Computed values

SevenNet-l3i5 (machine-learned potential) run on InAl2As3 (No. 36), neutral As-site vacancy (next to 3 Al and 1 In), 36-atom cell, from the pure elements finished: formation energy = 3.02 eV
HSEsol run on Nb4W3Mo4, (110)-oriented film, about 9 Å thick (on the ordered crystal's own axes) finished: density of states within about 0.2 eV of the Fermi level = 0.573 states/eV per atom
r2SCAN+D4 run on Ag2Cd4Tl2S7Cl (Cm), close pair (remark: doubtful: it includes the strain energy of another functional's geometry) finished: interaction energy of the pair (negative for attraction) = -0.849 eV
PBEsol run on (11-20)-oriented InB3N4 surface (No. 156), 5.5 Å film (remark: doubtful: the cells may differ in a second way, such as a distortion that only some of them made, so their differences needn't come from the stated change) finished: surface energy = -1.47 J/m²
PBEsol run on Cd2Zn2Se3Te (R3m) finished: lowest optical phonon at the zone centre (negative if imaginary) = 28.95 cm⁻¹
r²SCAN run on GdV2O4 (I41/amd), Ta substituting for Gd, 1 in 4 (remark: not the ground state; doubtful: it includes the strain energy of another functional's geometry) finished: substitution energy = 5.44 eV
PET-MAD-S 1.6 (machine-learned potential) run on L11 PtCu (No. 166), Pb substitutional on Pt, 1 in 16 finished: substitution energy = 1.46 eV
HSE06 run on TaTi2C2Si (No. 164), neutral Ti-on-Si antisite, 48-atom cell finished: density of states within about 0.4 eV of the Fermi level = 0.249 states/eV per atom